Within GGA-PBEsol, a sheet of As4SeS5 is found to have a calculated VBM–CBM gap of 2.25 eV.
A two-dimensional (2D) nanosheet of lead bromide iodide was studied in HSE, where its calculated VBM–CBM gap equals 3.21 eV.